Computed values

optB86b-vdW on r2SCAN geometries predicts that a neutral vacant Al site in Al2 Au1 in Fm-3m (rich limits set by the pure elements or spontaneous vacancies, ignoring other compounds) (remark: not checked against measurements) has an E_f (Au-rich) of 1.08 eV and an E_f (Al-rich) of 1.74 eV. optB88-vdW//rev-vdW-DF2 predicts that the reaction 5 MoO2Cl2(g) + 18 SiH3N(CH3)2(g) → Mo5Si3(s) + 18 HN(CH3)2(g) + 5 SiCl2(g) + 10 SiO(g) + 18 H2(g) (remark: this method missed its lab check, putting depositions too far uphill) has an electronic reaction energy ΔEr of 17.66 eV, a reaction free energy at 200 °C with each gas at 1 bar of 0.56 eV, a reaction free energy at 300 °C with each gas at 1 bar of -2.96 eV and a reaction free energy at 400 °C with each gas at 1 bar of -6.47 eV. LC-ωPBE-D3(BJ)/SMD//B3LYP-D4 predicts that the aqueous reaction HCl + TiF3(NH2) → NH3 + TiF3Cl (undissociated molecules at 1 mol/L in pure water, no explicit solvent) (remark: checked against only a few measurements) has a change in Gibbs energy on reaction at 25 °C of -49.2 kJ/mol. LDA predicts that Zn/Zr co-substituted wurtzite AlN with cation-site fractions of 16.7% Zn and 16.7% Zr ((0001) film at 0% biaxial strain, one quasi-random Al32Zn8Zr8N48 cell, uniform polarization reversal through the layered hexagonal structure) (remark: the same calculation in r2SCAN+rVV10 missed its lab check; real films switch at far lower fields) has an intrinsic coercive field from max. dE/dP along the path, forward switching of 25.6 MV/cm and an intrinsic switching field from the maximum slope of the energy path, backward of 25.4 MV/cm. r2SCAN gives an In atom (bonded to 6 O; 3.87 Å from the defect) at interstitial H (charge -1; as H on metal; nearest metals Zn at 1.6 Å, Zn at 1.8 Å, Zn at 3.0 Å, Zn at 3.6 Å and Ga at 3.7 Å) in amorphous phase of In-Ga-Zn-O with 3:1:2 cation stoichiometry (remark: such values missed their lab check, which had only other elements; a learned potential made the glass; usually not the lowest form at this charge; includes a lasting rearrangement of the glass) a ¹¹⁵In NMR quadrupolar coupling parameter C_Q of 176 MHz and an EFG tensor asymmetry of 0.73. HSE06-D3(BJ)//r2SCAN+rVV10 with a ωB97M-V cluster correction predicts that the etch step (*O)3Si(CH3) + HF(g) + HF(g) → (*O)2SiF(CH3) + *OH + HF(g) (HF breaking the Si-O back bond, with a second HF as the proton's relay) on α-cristobalite SiO2 (101) slab, Si-CH3 coverage 4.9 nm⁻² (1.63 nm² cell) (remark: not checked against measurements) has a pre-reaction coadsorption energy of the two molecules (negative values indicate binding) of -0.83 eV, an overall reaction energy (isolated reactants to isolated products) of 0.60 eV and a ΔE_rxn from isolated reactants to adsorbed products (before desorption) of 0.42 eV. r2SCAN predicts that an extra fluorine atom in an interstitial position near the (001) Si/SiO2 boundary (atomistic model 2) (1.3 Å into the Si from interface 1, bonded to 2 Si at charge +1, bonded to 1 Si at charge -1) (remark: one site in one model; a metastable level in HSE06; includes a wider rearrangement of the stack; its rebonding leaves an atom further out short of a bond; the defect moves or rebonds away from this site; its depth differs with its charge; the same calculation in HSE06 missed its lab check) has an ε(0/-1) − E_VBM, Si of 0.16 eV. rev-vdW-DF2 on r2SCAN+rVV10 geometries predicts that the reaction Sr-O + HCl → Sr-Cl + H-O of one molecule with one Sr-O bond in glassy SrTiO3 (at one 2.5 Å bond picked as typical, with the attacked Sr bonded to 8 O, and the leaving O to 1 Ti and 3 Sr at angles of 94°, 106° and 114° to the bond) (remark: the same calculation in r2SCAN+rVV10 missed its lab check on reaction energies; a learned potential made the glass; other bonds change too; the search is unsure in glasses with a metal; the molecule falls apart with no barrier; the attacked bond doesn't fully break) has a net reaction energy E_rxn (reference: molecule in vacuum and empty glass matrix, negative values favorable) of -0.25 eV. PBEsol on r2SCAN geometries gives Sb diffusion via vacancies in Hf1 N1 in Fm-3m (on N's site, paired with a vacancy of N) (remark: not checked against measurements; activation energies built on it missed their lab check) an Em (3D) of 3.28 eV and a maximum saddle-point energy of the dopant-moving jumps, with the lowest dopant–vacancy pair as zero of 3.09 eV. r2SCAN+rVV10 on rev-vdW-DF2 geometries predicts that an ordered monolayer of the alcohol C8H18O (R-OH → RO* + ½ H2, R = octyl) on pristine Al(111) (4.15 molecules per nm², 2 per cell) (remark: not checked against measurements; a thicker slab binds a little more weakly) has an energy change per molecule on reaction of the gas with the uncoated surface (negative if energy is released) of -1.65 eV. rev-vdW-DF2//r2SCAN+rVV10 gives the reaction NH3(g) + CH3* → NH2* + CH4(g) (exchange with a surface group; the molecule's H atom bonds to the surface group's C atom, and the rest of the molecule stays on the surface) at a surface Ga atom on otherwise H-covered Al0.5Ga0.5N(0001) (H on three top atoms in four, a neighbouring Ga bears H, 1.02 nm² cell) (remark: not checked against measurements; one random arrangement of the alloy) an initial-state adsorption energy ΔE_ads (negative if energetically favourable) of -2.22 eV, an overall reaction energy ΔE (isolated reactants → isolated products) of -1.07 eV, an E(adsorbed products before desorption) − E(separated reactants) of -1.35 eV and an energy required to desorb the gaseous product of 0.28 eV. r2SCAN gives solute Bi at the Σ9 (111)/(-1-15) asymmetric grain boundary ([1-10] tilt axis) in fcc copper (one solute atom per 1.00 nm²) (remark: not checked against measurements) a solute energy at the fracture surface, left in place after cleavage, relative to substitutional solution in bulk Cu (negative = segregates) of -2.76 eV. r2SCAN gives an In atom (bonded to 6 O; 3.89 Å from the defect) at an O vacancy (charge 0; the missing O was bonded to 2 In and 1 Ga; nearest metals Ga at 1.5 Å, In at 1.9 Å, In at 2.4 Å, In at 3.2 Å and Ga at 3.3 Å) in amorphous indium-gallium oxide (2:1 In:Ga) (remark: such values missed their lab check, which had only other elements; a learned potential made the glass) a ¹¹⁵In NMR quadrupolar coupling parameter C_Q of -352 MHz and an EFG tensor asymmetry of 0.56. HSE06 predicts that a pair made of C on the O site and Zr on the Ga site in beta-Ga2O3 (in its lowest form at each charge) (remark: not checked against measurements) has a minimum principal component of the elastic dipole tensor, charge state -1, Fermi level at the valence band maximum (positive for expansion) of 17.8 eV, an intermediate principal value of the elastic dipole tensor (positive = expansive) for charge state -1, Fermi level at the VBM of 19.9 eV and a highest principal component of the elastic dipole tensor, P_max (charge state -1, Fermi level at the valence band maximum, positive for expansion of the host) of 22.3 eV. HSE06 gives near-interface Si dangling bond (back bonds: 2 Si, 1 O) in HfO2 on Si(001) (0.6 Å into the Si from interface 2, the lower (001) face of Si against HfO2, total charge 0, reaction: among the atoms of Si-F + H2O, a step that breaks Si-F, Hf-O, O-Hf, Hf-O and O-H and forms Si-O, O-Hf, O-H, Hf-F and Hf-O) (remark: one path at one site in one model; an end point may not be fully relaxed; not checked against measurements) a reactant-state energy measured from the neutral passivated site and a gas-phase H2O molecule at infinite separation of -0.78 eV. HSE06 on r2SCAN geometries gives an O atom (bonded to 4 Zn at 1.95 to 2.01 Å) in amorphous indium-zinc oxide (1:2 In:Zn) (defect-free, quenched sample 7) (remark: such values missed their lab check; a learned potential made the glass) a ¹⁷O QCC (C_Q) of 2.76 MHz. transition-state theory on RPBE//r2SCAN+rVV10 gives the etch step (*Ge)2(*GeH)Ge(OH) + HF(g) + H2O(g) → (*Ge)(*GeH)GeF(OH) + *GeH + H2O(g) (HF breaking the Ge-Ge back bond, with H2O as the proton's relay) on Ge(100)-(2×1), with one OH and one H on each dimer, and every OH on the same side of the row (at the Ge that starts bonded to O at 1.80, Ge at 2.44, Ge at 2.45 and Ge at 2.52 Å, whose 2.44 Å bond breaks, 1.28 nm² cell) (remark: r2SCAN+rVV10 missed its lab check on barriers; a higher saddle may lie on the way) a log10 of the rate constant in s⁻¹ for reaction from the adsorbed state at 25 °C of -21.7, a log10 of the rate constant in s⁻¹ for reaction from the adsorbed state at 250 °C of -6.9 and a log10 of the rate constant in s⁻¹ for reaction from the adsorbed state at 600 °C of 1.0. rev-vdW-DF2 predicts that H atom transfer from adsorbed CH3CCH2 to the Al-terminated Ni2Al3(10-11) surface, leaving CH3CCH* (remark: this method missed its lab check) has an intrinsic activation energy of the surface step, from the adsorbed reactant of 0.55 eV. r2SCAN+rVV10 gives the reaction Sc(acnac)* + F* + Hacnac(g) → Sc(acnac)2* + HF(g) (acnac = 4-iminopent-2-en-2-olate) at a top Sc atom (originally bonded to 5 F) on 5-fold site on the ScF3(100) surface (1.62 nm² cell) (remark: not checked against measurements; a state may be metastable; includes a rearrangement of the surface) an energy change on ligand uptake of 0.72 eV. r2SCAN+rVV10 predicts that a surface Hf atom (bonded to 5 O and N, and to Cl of the adsorbate; 1.2 Å below the adsorbate-free surface's top heavy atom) beside intact adsorbed MoO2Cl2 on aminated m-HfO2(001) with 3.8 bridging NH2/nm² and 3.8 bridging OH/nm² (coverage 0.95 per nm²) (remark: the surface is metastable, as it has a lower form) has a smallest bond length d(Hf–O) of 2.06 angstrom, a longest Hf–O bond length of 2.24 angstrom, a d_Hf-N of 2.21 angstrom and a length of the Hf-Cl bond to the adsorbed species of 2.72 angstrom. r2SCAN-D4//ωB97X-D3(BJ) gives the reactant complex of the gas-phase abstraction MoH2Cp2 + F → MoHCp2 + HF (doublet) (remark: not checked against measurements) a ΔH(298 K) relative to separated reactants of -261.9 kJ/mol. r2SCAN with HSE06 band edges predicts that C on the Al site in Al3 In1 P4 in P-43m (an ordered alloy, in the growth that favours it most, with chemical potentials relative to the elements of 0 eV for C and -1.49 eV for Al) (remark: an unsure finite-size correction; not checked against measurements) has a formation energy in the -3 charge state with the Fermi level at the valence band maximum of 11.60 eV. one-shot HSE06 on r2SCAN+rVV10 orbitals and geometries gives a free-standing (101) film of 6 cation layers cut from anatase (I41/amd) TiO2 (2×1 cell, bare, doped with 1 Al for Ti and 1 interstitial H per 39 Å² cell, dopants in the outermost cation layer) (remark: not checked against measurements; one-shot gaps come out too wide in this compound; the k-mesh can miss a band edge) a surface electron affinity on the side of the slab closer to the dopants of 3.70 eV, an electron affinity (EA) at the face farther from the dopants of 4.27 eV and a computed band gap Eg (counting any surface states) of 4.13 eV. PBEsol on HSE06 geometries predicts that K on Al's site in wurtzite AlN in P63mc (charge -1, spin 1/2, about Cs symmetry, nucleus: Al with 4 N at 1.87 to 1.90 Å, 4.48 Å from the atom with the most spin, mean of 2 alike) (remark: the sign means little, as η is near 1) has a quadrupole coupling constant CQ(²⁷Al) of -2.47 MHz. ωB97M-V/SMD//B3LYP-D4 with no outer waters gives the aqueous [Ce(C4H4O6)(OH)(H2O)4]⁺ ion (dodecahedral, singlet, ligand bound by 1 alcohol OH and 2 carboxyl O, protonated at alcohol O and coordinated alcohol O; ligand, in any protonation state: L-tartrate) a lowest Ce–O(carboxyl) Wiberg bond index of 0.60, a maximum bond order (Wiberg) between Ce and a coordinated carboxyl O of 0.68, a Wiberg bond index between Ce and the ligand's alcohol OH of 0.30, a Ce–OH Wiberg bond index of 1.30, a minimum Ce–water Wiberg bond order of 0.34 and a maximum cerium–water bond order (Wiberg) of 0.36. r2SCAN ΔSCF on HSE06 geometries gives a Ga atom (bonded to 6 O at 1.88 to 2.11 Å; bonded to the added O; 5.4 Å into the amorphous InGaZnO4 from the interface) at interstitial O (charge -2; 6.4 Å into the amorphous InGaZnO4 from the interface) in a stack of a-Al2O3 on a-InGaZnO4 (remark: atoms' shifts narrowly missed their lab check; one small model of the interface; includes a wider rearrangement of the stack) a Ga 2p binding energy shift relative to the average inside the defect-free amorphous InGaZnO4 of -0.89 eV. HISS gives N on B's site in BN in F-43m (net spin 1 μB at charge +1 and 0 μB at charge 0) (remark: such barriers missed their lab check, and real ones can be far lower) a Marcus barrier for conduction-band electron capture by the +1 charge state of 1.43 eV, a classical barrier for hole capture at charge state 0 (configuration-coordinate diagram) of 1.19 eV and a Marcus barrier for hole capture in charge state 0 of 1.06 eV. LC-ωPBE-D3(BJ)/SMD//B3LYP-D4 predicts that the aqueous conversion of H2O2 + Si(OH)3(Si(GeH3)(SiH3)2) into H2O + Si(OH)3(OSi(GeH3)(SiH3)2) (undissociated molecules at 1 mol/L in pure water, no explicit solvent) (remark: checked against only a few measurements) has a change in Gibbs energy on reaction at 25 °C of -501.3 kJ/mol. DD-PBE0 on HSE06 geometries predicts that a pair made of La on the Zr site and Si on the Zr site in m-ZrO2 (charge 0, spin 1/2, about C1 symmetry, nucleus: Si with 4 O at 1.63 to 1.69 Å, part of the defect, 3.07 Å from the atom with the most spin) (remark: a lower, rearranged state exists) has a Voronoi atomic spin population ρ of -0.002 electrons. PBEsol on rescaled r2SCAN geometries predicts that a freestanding 1.21 nm thick membrane with (110) surface orientation, made of Rh in Fm-3m (9 atomic layers, with 9.8 F atoms/nm² adsorbed in an ordered layer on the top face) (remark: functionals differ widely on its moments) has a maximum atomic magnetic moment of 0.00 μ_B. r2SCAN gives an O atom (bonded to 3 In and 1 Zn; 3.23 Å from the defect) at an O vacancy (charge +2; the missing O was bonded to 3 In; nearest metals In at 1.9 Å, In at 2.2 Å, In at 2.5 Å, In at 3.0 Å and In at 3.2 Å) in amorphous indium-zinc oxide (2:1 In:Zn) (remark: not checked against measurements; a learned potential made the glass; without the cell's charged background, about 0.2 eV higher per unit of positive charge; with the core hole its sign may differ) an O 1s XPS binding energy shift (initial-state approximation) referenced to the mean of all O sites in the defect-free film of -0.15 eV and an O 1s binding energy shift in the initial-state approximation, relative to the same atom without the defect of 0.14 eV. CCSD(T)//ωB97X-D3(BJ) predicts that the gas-phase dissociative ionization e⁻ + BMe2(NEt2) → BMe(NEt2) + CH3⁺ + 2 e⁻ (remark: not checked against measurements) has a reaction threshold energy from thermochemistry at 0 K of 14.16 eV.